Calculated properties

formula  space group  system  method  remark  result
C6H14Cl2N2O2Zn  P-1  P = 6 GPa  RS-DDH  -  theoretical energy band gap 6.9 eV
ZnHfF6  P-31c  -  r²SCAN  doubtful  harmonic average of the effective mass of holes over crystal directions 2.783 m_0